Compound, Space group, System, Functional, Remark, Isotropic ¹¹B hyperfine coupling a [MHz], Axial ¹¹B hyperfine coupling b (A∥ = a + 2b) [MHz]
boron nitride (BN), F-43m, "point defect N_{i}, charge 0, spin 1/2, about D2 symmetry, nucleus: B with 4 N at 1.56 to 1.58 Å, 2.87 Å from the atom with the most spin, mean of 4 alike", r2SCAN on HSE06 geometries, in a test radical the isotropic part was over 25% off the all-electron value, -0.33, 0.70